1. orthorhombic ordered In0.25Ga0.75As (space group Pmm2), (010)-plane biaxial strain: +1%, cell clamped out of plane: GFN1-xTB (tight binding) (remark: without LO-TO splitting) top zone-centre optical mode 237 cm-1
2. tetragonal ordered Mg0.25Zn0.75ZrRh (space group I4mm), -2.4% axial strain along [001] at fixed cross-section: DFT-r2SCAN (remark: without LO-TO splitting) top zone-centre optical mode 334 cm-1
3. Cu2Al3 (space group P-3m1): PET-MAD-S 1.6 (machine-learned potential) (remark: without LO-TO splitting) top zone-centre optical mode 360 cm-1
4. cubic ordered Mg0.25Cd0.75O (space group P-43m): DFT-r2SCAN (remark: without LO-TO splitting) top zone-centre optical mode 504 cm-1
5. LaAuS2 (space group P21/m), +3.6% uniaxial strain along [100]: DFT-PBEsol (remark: without LO-TO splitting) top zone-centre optical mode 384 cm-1
6. tetragonal AuPt2Zn (space group P4/mmm): optB88-vdW (remark: without LO-TO splitting) top zone-centre optical mode 178 cm-1
7. Y6WO12 (space group R-3): DFT-r2SCAN (remark: without LO-TO splitting) top zone-centre optical mode 797 cm-1
8. tetragonal SrRhSn (space group P4/nmm), +1% [110] uniaxial strain: DFT-PBEsol (remark: without LO-TO splitting) top zone-centre optical mode 192 cm-1